Computed values

formula & symmetry & case & theory & remark & result \\
\hline
amorphous HfO$_{2}$ surface bearing 6.7 OH groups per nm² & - & reaction OH* + AcOH → OAc* + H2O (AcOH = acetic acid), lateral cell area 1.19 nm², under 10 Pa of gas & transition-state theory on r²SCAN+rVV10 & not checked against measurements; one patch of a glass that a learned potential made; with estimated vibrations & k$_{B}$ T² d ln k$_{des}$/dT for the gaseous product at 250 °C 0.44 eV; log10 of the prefactor of desorption of the gaseous product in s⁻¹ at 250 °C 15.9; log10 of the first-order rate constant for desorption of the gaseous product in s⁻¹ at 250 °C 11.7 \\
one W atom on free-standing monolayer 1T-TiS2 with one S vacancy in the upper face & - & where it lands from above, in a periodic sheet of 47 atoms & r²SCAN+rVV10 & - & work function on the side with the atom 5.34 eV \\
tantalum monoarsenide (TaAs) & I4$_{1}$md, No. 109 & free-standing 0.67 nm thick (112) film, thickness: 6 atomic layers, surfaces: nonequivalent, top termination: Ta, temperature: 300 K, current direction: [1$\bar{1}$0] & PBEsol + non-self-consistent spin-orbit coupling on rescaled r²SCAN geometries & not checked against measurements; functionals differ widely on its moments; very sensitive to the Fermi level & ballistic conductance per unit width for a Fermi level shift of -0.2 eV 3.19 G₀/nm; ballistic conductance per unit width for a Fermi level shift of -0.1 eV 2.84 G₀/nm; ballistic conductance per unit width for a Fermi level shift of +0.1 eV 2.69 G₀/nm; ballistic conductance per unit width for a Fermi level shift of +0.2 eV 2.93 G₀/nm \\
oxygen vacancy in amorphous In–Ga–Zn–O (In:Ga:Zn = 5:1:6) & - & - & DD-PBE0 & a learned potential made the glass; not checked against measurements; some of its traps are shallow in r2SCAN, and may ionise in a larger cell & standard deviation across samples of the thermodynamic (+2/0) transition level, each charge state at its most stable site 0.12 eV \\
amorphous In-Ga oxide (In:Ga = 1:1) & - & O atom (bonded to 3 In and 1 Ga; 3.99 Å from the defect) at an O vacancy (charge 0; the missing O was bonded to 1 In and 2 Ga; nearest metals Ga at 1.7 Å, Ga at 1.7 Å, In at 2.5 Å, In at 2.9 Å and Ga at 3.2 Å) & HSE06 on r²SCAN geometries & such values missed their lab check; a learned potential made the glass & ¹⁷O QCC (C_Q) -1.86 MHz \\
short-circuited TaC(111)/HfO$_{2}$(001)/TaC(111) capacitor with a polar Pca2_1 film and Ta-terminated electrodes & - & 8-cation-layer film, NaCl-type TaC coherently strained to it, single domain, atomically abrupt interfaces, cubic fluorite as the polarization reference & TASK on r²SCAN+rVV10 geometries & the same calculation in r2SCAN+rVV10 missed its lab check; includes any change in the interface's bonding & n-type Schottky barrier for P away from the electrode relative to P toward it -0.65 eV \\
amorphous oxide with a metal composition of In:Ga:Zn = 1:2:1 & - & Ga atom (bonded to 4 O at 1.84 to 1.86 Å), no defects, quench #3 & r2SCAN & such values missed their lab check; a learned potential made the glass & gallium-71 quadrupolar coupling C_Q 10.6 MHz; EFG asymmetry parameter η 0.47 \\
the gas-phase dissociative electron attachment e⁻ + n-C3F7 → C3F6 + F⁻ & - & parent molecule: heptafluoropropyl radical & B2GP-PLYP-D3(BJ)//ωB97X-D3(BJ) & not checked against measurements & thermodynamic energy threshold E$_{thr}$ at 0 K -0.87 eV \\